According to r2SCAN+rVV10, AuSn2SiAs3 [R3m] has a cell volume per atom of 25.9 Å3/atom. According to r2SCAN+rVV10, ZnAlPO [P1] has a cell volume per atom of 16.2 Å3/atom.